Task: estimate the RPBE result for Cl substituting for Co at the coincidence interface of B20 CoSi(001) with bcc Ta(110) (interfacial solute density of one atom per 1.15 nm², 6:15 surface cells in coincidence at 1°, tantalum layer strained by 2.7% and -3.2%) (remark: the same calculation in r2SCAN missed its lab check; an idealized interface, with no sites tried inside the Ta; the interface was relaxed in a higher electronic state; the host has moments that may be an artifact; the conductor would break within itself first).
Answer: Rice-Wang change in the work of separation per solute atom (negative if embrittling) (solute on the Ta fracture surface) -4.61 eV

Q: What does rev-vdW-DF2 give for AlBrCl2 adsorbed on Al-terminated D023-ZrAl3(110) (remark: this method missed its lab check)?
A: The adsorption energy (negative if bound) is -2.26 eV and the formation energy (against Al(s), HBr(g), HCl(g) and H2(g)) is -5.26 eV.

Q: What does DD-RSH-CAM give for interstitial Mo in luzonite Ga3AlAs4 [P-43m] (an ordered alloy)?
A: The distance from the Mo atom to its nearest neighbour, Al (charge +2) is 2.61 Å, the distance from the Mo atom to its nearest neighbour, Al (charge +1) is 2.59 Å and the distance from the Mo atom to its nearest neighbour, Ga (charge 0) is 2.56 Å.

Q: What does optB88-vdW//rev-vdW-DF2 give for Sc(Me-amd)Cp2 adsorbed on Al/Sc-terminated Al3Sc(111) precovered with 15.3 Al per nm² (2.03 nm² cell, Me-amd: N,N'-dimethylacetamidinate) (remark: the same calculation in rev-vdW-DF2 missed its lab check on clean surfaces; the surface itself rearranges; the layer rearranges into a higher form than its reference, and a lower one may exist)?
A: The adsorption energy (negative if bound) is -1.21 eV.

Task: estimate the ωB97X-D3(BJ) result for the gas-phase ligand-exchange reaction RuHCl(CO)3 + AlH3 → RuH2(CO)3 + AlH2Cl.
Answer: Ru-H distance (new bond in the first product) 1.54 Å, Ru-H Mayer bond order (new bond in the first product) 0.90, Hirshfeld charge on the Ru in the first product 0.21 e, Al-Cl distance (new bond in the second product) 2.10 Å, Al-Cl Mayer bond order (new bond in the second product) 1.18 and Hirshfeld charge on the Al in the second product 0.52 e

Task: estimate the HSE06 on r²SCAN geometries result for a Ga atom (bonded to 4 O at 1.81 to 1.91 Å) (the higher in coupling of 2 such) in amorphous Ga-Zn oxide (Ga:Zn = 2:1) (defect-free, quenched sample 7) (remark: such values missed their lab check; a learned potential made the glass).
Answer: quadrupole coupling C_Q of ⁷¹Ga 15.9 MHz

Task: estimate the G0W0@ωB97X-D3(BJ)//ωB97X-D3(BJ) result for gaseous TaF5(NMe3) (name: pentafluoro(trimethylamine)tantalum) (remark: not checked against measurements).
Answer: binding energy of occupied level 7 (counted from the highest, with levels of like energy grouped) 14.6 eV, binding energy of occupied level 8 (counted from the highest, with levels of like energy grouped) 15.0 eV, binding energy of occupied level 9 (counted from the highest, with levels of like energy grouped) 15.0 eV, binding energy of occupied level 10 (counted from the highest, with levels of like energy grouped) 15.3 eV, binding energy of occupied level 11 (counted from the highest, with levels of like energy grouped) 15.5 eV and binding energy of occupied level 12 (counted from the highest, with levels of like energy grouped) 16.2 eV

Task: estimate the rev-vdW-DF2 on r²SCAN+rVV10 geometries result for the reaction Ge-O + CH3OH → Ge-OCH3 + H-O of one molecule with one Ge-O bond in amorphous GeO2 (at one 1.76 Å bond picked as typical, with the attacked Ge bonded to 4 O, and the leaving O to 2 Ge at an angle of 116° to the bond) (remark: barely checked against measurements; a learned potential made the glass; probably about 0.2 eV too low, to judge by coupled cluster on molecules; the highest of 2 saddles; a higher saddle may lie on the way).
Answer: transition-state energy (relative to the free gas and the empty glass) 0.98 eV and activation barrier (from the molecule's lowest state beside the bond) 0.82 eV

Task: estimate the binary-encounter-Bethe (BEB) theory on G0W0 levels//ωB97X-D3(BJ) result for gaseous MeC≡CMe (name: 2-butyne) (remark: not checked against measurements).
Answer: electron-impact ionization rate coefficient (Maxwellian electrons, kT = 2 eV) 2.8e-16 m³/s, electron-impact ionization rate coefficient (Maxwellian electrons, kT = 3 eV) 2.2e-15 m³/s, electron-impact ionization rate coefficient (Maxwellian electrons, kT = 5 eV) 1.4e-14 m³/s and electron-impact ionization rate coefficient (Maxwellian electrons, kT = 10 eV) 7.2e-14 m³/s

Q: What does HSE06 on r²SCAN geometries give for an In atom (with a share of the trapped electrons; neighbours O at 2.08, 2.16 and 2.55 Å; nearest metal Zn at 2.50 Å; 3.32 Å from the defect) at an O vacancy holding one H (charge -1; as H on metal; the missing O was bonded to 3 In and 1 Zn; nearest metals Zn at 1.7 Å, In at 1.9 Å, In at 2.7 Å, Zn at 3.1 Å and In at 3.2 Å) in amorphous In-Ga-Zn-O (In:Ga:Zn = 5:1:6) (remark: such values missed their lab check, which had only other elements; a learned potential made the glass; metals trap two of the electrons, and in HSE06 such forms are almost never as stable as charge +1)?
A: The quadrupole coupling C_Q of ¹¹⁵In is -594 MHz and the field-gradient asymmetry η is 0.58.

Q: What does HSE06 hybrid DFT give for bromine replacing antimony (Br_Sb) in GaSb (μ_i = μ_i(pure element) for every species) (remark: an unsure finite-size correction; not checked against measurements)?
A: The formation energy with Fermi level in mid gap is 1.16 eV, the most stable charge with Fermi level in mid gap is 2 e, the formation energy with Fermi level at valence band top (charge +2) is 0.28 eV and the formation energy with Fermi level at valence band top (charge +1) is 0.85 eV.

Q: What does GGA-PBEsol give for transgranular (lattice) diffusion of Li in fcc Rh (remark: the same calculation in r2SCAN missed its lab check)?
A: The migration barrier of the pair of substitutional Li and a vacancy on Rh sites is 1.75 eV and the migration barrier of the Li interstitial or interstitialcy is 1.69 eV.